Computed values

At the DFT-r2SCAN level, Ti2CoSb [No. 11] (constrained to the Zr2CoSb lattice) shows an incompressibility of 50 GPa.
According to PET-MAD-S 1.6 (machine-learned potential), Ag2SnP2 [P-3m1] has an incompressibility of 78 GPa.
At the MACE-MPA-0 (machine-learned potential) level, Sr4ZnCdSn4O2S12 [No. 81] shows an incompressibility of 37 GPa.
At the SevenNet-0 (machine-learned potential) level, Y3Ni2AuAl3 [No. 189] shows an incompressibility of 87 GPa.
According to MACE-MPA-0 (machine-learned potential), IrCuAl [Imma] has an incompressibility of 194 GPa.
According to PET-OMat-S (machine-learned potential), Ta4Cr3 [No. 139] has an incompressibility of 210 GPa.
At the DFT-PBEsol level, Cs3CuGe4 [No. 59] shows an incompressibility of 18 GPa.
At the SevenNet-l3i5 (machine-learned potential) level, TaNi7 [No. 187] shows an incompressibility of 210 GPa.
According to r2SCAN+D3(BJ), 1T-PtS2 [P-3m1] has an incompressibility of 51 GPa.
According to SevenNet-0 (machine-learned potential), NiZn2Cu4 [No. 160] has an incompressibility of 132 GPa.
At the DFT-PBEsol level, MoRhNi2 [No. 123] shows an incompressibility of 266 GPa.
At the PET-OMAD-S (machine-learned potential) level, Hg3CdS4 [No. 38] shows an incompressibility of 59 GPa.
At the PET-MAD-S 1.6+D3(BJ) (machine-learned potential) level, MgHgZnS3 [No. 156] shows an incompressibility of 64 GPa.
According to DFT-r2SCAN, BeHg2SSe2 [No. 36] has an incompressibility of 62 GPa.
According to SG4, Cs2CeI6 [No. 164] has an incompressibility of 7 GPa.
According to DFT-PBEsol, MgCdSe2 [No. 122] has an incompressibility of 50 GPa.
According to DFT-r2SCAN, Sr2LaTaO6 [R-3] (on the lattice of Ba2LaTaO6) has an incompressibility of 99 GPa.
According to PET-OMat-S (machine-learned potential), Mg2GeSiP4 [No. 82] has an incompressibility of 67 GPa.
At the MACE-MPA-0 (machine-learned potential) level, MnRhPd6 [No. 69] shows an incompressibility of 150 GPa.
According to SG4, RbInBiH [No. 156] has an incompressibility of 19 GPa.
At the DFT-PBEsol level, CaCu6Ga2 [P4/mmm] (on the lattice of CaCu6Si2) shows an incompressibility of 131 GPa.
According to DFT-r2SCAN, HfV6Mn2 [No. 12] has an incompressibility of 196 GPa.
According to EAM (force field), Fe6Co2PtNi [No. 99] (remark: doubtful: it relaxed to a cell whose proportions differ from the given one's by over 8%) has an incompressibility of 186 GPa.
According to Stillinger-Weber (force field), Hg2Cd4S2Te3Se [Cm] has an incompressibility of 48 GPa.
At the PET-OMat-S (machine-learned potential) level, Ba8InN4 [R-3m] shows an incompressibility of 16 GPa.
At the DFT-PBEsol level, Fe9Co2Pd [No. 123] shows an incompressibility of 204 GPa.
At the SevenNet-l3i5 (machine-learned potential) level, RhPdBi [No. 129] (remark: doubtful: the cell is unstable against strain in DFT) shows an incompressibility of 121 GPa.
According to PET-MAD-S 1.6 (machine-learned potential), Ti3MoAl2 [No. 65] has an incompressibility of 126 GPa.
At the DFT-HSE06 level, Ti4C2PSe [No. 187] shows an incompressibility of 195 GPa.
At the MACE-MPA-0 (machine-learned potential) level, MnPd2Ga [No. 139] shows an incompressibility of 143 GPa.
At the DFT-PBEsol level, K6AsBi [P-6m2] shows an incompressibility of 13 GPa.
At the DFT-r2SCAN level, CdInAsS [No. 160] shows an incompressibility of 59 GPa.